[HISS] V_O–H pair near the monoclinic HfO2(001)/amorphous SiO2 heterointerface, at a depth of 0.5 Å in monoclinic HfO2 from interface 2 (remark: one site in one model; the same calculation in HSE06 missed its lab check): CTL (+1/-1) relative to the m-HfO2 VBM = 4.93 eV